First-principles data

3R graphite (C) (relaxed from R3̄m polymorph 2) was studied in r²SCAN+rVV10, where its calculated Eg equals 0.0 eV. In experiments on C (diamond, Fd-3m), the band gap is 5.33 eV (298 K).
Within PBE+D3, Rb₅PI₂ [P4/mmm, #123] (pressure: 0.5 GPa) is found to have a calculated Eg of 0.8 eV.
Ba₂AlTaO₆ [P4/mmm, #123] (-2% biaxial strain parallel to (001)) was studied in RPBE (remark: doubtful), where its CBM effective mass equals 0.41 m_0.
Within PBE, half-Heusler ZrCoAs is found to have a C44 of 77.06 GPa, a polycrystalline Poisson's ratio ν (Hill average) of 0.273, a polycrystalline longitudinal sound velocity of 5.901 km/s, a vt (polycrystal) of 3.300 km/s and a θD from the mean sound velocity of 428.7 K.
Within PBE, ordered Ba₀.₅Sr₀.₅Sb₂O₆ [P2/m, #10] (-0.75% biaxial strain parallel to (001)) is found to have a distance from Ba to its farthest first-shell neighbor of 2.689 Å and a perpendicular strain ε⊥ along the (001) normal of 0.693 %.
Ba3HfSn2O9 [P4/mmm] was studied in r2SCAN, where its average volume per atom equals 14 Å3/atom.
cubic K₂PtBr₆ (under +1.2% shear between [110] and [001]) was studied in PBE (remark: doubtful), where its reciprocal of the direction-averaged inverse hole effective mass equals 1.222 m_0.
Within PBE0@PBE, WMo₂S₆ [P3m1, #156] is found to have a calculated Eg of 2.0 eV.